Calculated properties

A (110) slab of Ba<sub>2</sub>ZnIn (No. 225) (5.8 Å thick film) was studied in PBEsol, where its density of states within about 0.2 eV of the Fermi level equals 1.135 states/eV per atom.

Neutral Ni<sub>Sn</sub> (6-fold site) in Ni<sub>3</sub>Sn<sub>4</sub> (No. 166) (Sn-rich case, periodic cell with 28 atoms) was studied in r²SCAN, where its formation energy equals 2.6 eV.

Ru<sub>2</sub>AlSi (No. 123) was studied in PET-OMAD-S (machine-learned potential), where its volume equals 13 Å³/atom.

Within SevenNet-0 (machine-learned potential), LaMn<sub>2</sub>GeSi (No. 107) is found to have a shear modulus (Hill average) of 35.01 GPa, a Young's modulus (Hill average) of 93.49 GPa, an elastic constant C11 of 132.7 GPa, an elastic constant C12 of 88.19 GPa, an elastic constant C13 of 74.12 GPa and an elastic constant C33 of 118.1 GPa.

Within r²SCAN, the (100) surface of Zr2PdAl2 (P4/mbm) (16.2 Å film) is found to have a surface energy of 1.9 J/m2.

In3AlPSb3 (R3m) was studied in PET-OMAD-S (machine-learned potential), where its elastic constant C44 equals 19.74 GPa, its Poisson's ratio (Hill average) equals 0.291 and its Vickers hardness (empirical estimate) equals 3.433 GPa.

Within LDA, 1T-VS2 (P-3m1) is found to have a net magnetic moment of 0.0 μB/atom.

Within HSE06, TiRuIrAl (No. 216) is found to have a mean electron effective mass of 0.44 m_e.

Within r²SCAN, a (101)-oriented film of MgZr<sub>2</sub>Au<sub>3</sub> (~12 Å thick ({301} of the parent tetragonal lattice)) is found to have a density of states within about 0.2 eV of the Fermi level of 0.785 states/eV per atom.

Within HSE06, ordered Hf<sub>0.5</sub>Zr<sub>0.5</sub>Si<sub>2</sub>C<sub>3</sub> (No. 8) is found to have a shear modulus (Hill average) of 74.86 GPa, a Young's modulus (Hill average) of 199.2 GPa, an energy of mixing from ZrSi2C3 and HfSi2C3 in the Imm2 structure of 0.442 meV/atom, a Poisson's ratio (Hill average) of 0.330, a longitudinal speed of sound in a polycrystal of 7.509 km/s and a transverse speed of sound in a polycrystal of 3.779 km/s.

As measured, KF (rocksalt, Fm-3m) has a band gap of 10.9 eV (80 K, direct, Γ15(3/2)-Γ1 interband threshold, optical absorption). Within HSE06, CsCl-type KF is found to have a calculated widest gap near the Fermi level of 8.856 eV and a calculated gap between filled and empty levels of 8.856 eV.

Neutral V<sub>In</sub> (site 1 of 2) in In<sub>2</sub>Al<sub>4</sub>N<sub>5</sub>As (No. 156) (cell size N<sub>atoms</sub> = 48) was studied in PBEsol+SOC (remark: doubtful: the moment doesn't fit the electron count, so bands are partly filled on this k-mesh), where its net spin moment of the cell equals 1.216 μB, its largest spin moment on one atom equals 0.272 μB and its largest orbital moment on one atom, in size equals 0.002 μB.